2H-MoS2 (P63/mmc) with Sb on 2.08% of the S sites (7.7×10²⁰ cm⁻³), bulk layered crystal, periodic array of neutral dopants, at the undoped r2SCAN+rVV10 lattice, no spin-orbit coupling by LAK on r²SCAN+rVV10 geometries (remark: not checked against measurements) -> EV − EF 0.348 eV, energy difference between the conduction band edge and the Fermi level (Ec − EF) 1.343 eV
GaP:Si (F-43m, N_Si = 3.9×10²⁰ cm⁻³, 1.56% of P sites), neutral dopants on a regular lattice, r2SCAN cell of the dopant-free crystal, SOC off by r2SCAN (remark: not checked against measurements) -> EV − EF 0.128 eV, energy difference between the conduction band edge and the Fermi level (Ec − EF) 1.887 eV
InAlP2 (P-4m2) with C on 6.25% of the P sites (1.4×10²¹ cm⁻³), ordered alloy, periodic array of neutral dopants, at the undoped r2SCAN lattice, no spin-orbit coupling by LAK on r²SCAN geometries (remark: not checked against measurements) -> EV − EF 0.270 eV, energy difference between the conduction band edge and the Fermi level (Ec − EF) 2.577 eV
vanadium-doped 2H-WSe2 (P63/mmc) at a doping concentration of 2.0×10²¹ cm⁻³ (12.5% of W sites), ordered uncharged dopants in a bulk layered crystal, r2SCAN+rVV10-optimized lattice of the undoped material, spin-orbit effects ignored by r²SCAN on r²SCAN+rVV10 geometries (remark: not checked against measurements; the sampled k-points may miss some valleys) -> hole Fermi energy (Ev − EF) with the acceptors replaced by host atoms and their holes compensated by jellium 0.461 eV
P-4m2 Si3Ge with 2.5×10²⁰ Ga atoms/cm³ occupying 0.694% of the Si positions, ordered alloy, periodic neutral dopants, site beside 2 Si and 2 Ge, undoped r2SCAN lattice, site symmetry mm2, no SOC by LAK on r²SCAN geometries (remark: not checked against measurements; another form is close in energy, and other methods may prefer it) -> EV − EF 0.151 eV, energy difference between the conduction band edge and the Fermi level (Ec − EF) 1.030 eV
GaAs (F-43m) with Mn on 3.12% of the Ga sites (6.9×10²⁰ cm⁻³), periodic array of neutral dopants, at the undoped r2SCAN lattice, site symmetry -43m, no spin-orbit coupling by TASK on r²SCAN geometries (remark: not checked against measurements) -> hole Fermi energy (Ev − EF) with the acceptors replaced by host atoms and their holes compensated by jellium 0.235 eV
1.4×10²¹ cm⁻³ Mg-doped GaAlAs2 (P-4m2 host, Al-site dopant fraction 12.5%), non-SOC calculation, ordered alloy host at its undoped r2SCAN lattice constants, periodic neutral impurity array by TASK on r²SCAN geometries (remark: not checked against measurements) -> Fermi level position below the VBM in a rigid-band model of the undoped host with the same number of holes 0.296 eV, rigid-band density of states at the Fermi level of the undoped host at the same hole concentration 7.4e+21 per eV per cm³
P-4m2 GaAlAs2 with 6.8×10²⁰ Mg atoms/cm³ occupying 6.25% of the Ga positions, non-SOC calculation, ordered alloy host at its undoped r2SCAN lattice constants, periodic neutral impurity array by r2SCAN (remark: not checked against measurements) -> EV − EF 0.174 eV, energy difference between the conduction band edge and the Fermi level (Ec − EF) 1.642 eV